DFT results

reaction Al(C2H5)3* → Al(C2H5)2* + C2H5* on Al/Ni-terminated NiAl(110) precovered with 1.8 (Cp) per nm², slab area 1.64 × 10⁻¹⁴ cm² per cell / rev-vdW-DF2 (remark: this method missed its lab check on clean surfaces' barriers; only an estimate, as no saddle converged; the clean surface's cell may differ in width) / ΔETS relative to the clean surface (gas-phase reference for both) 0.03 eV